Zr6AuAg (I4/mmm), (100) surface, 9.0 Å film by HSE → workfunction 3.85 eV
SrNi2Si2 (I4/mmm), (101) surface, 11.2 Å film by LDA → workfunction 4.35 eV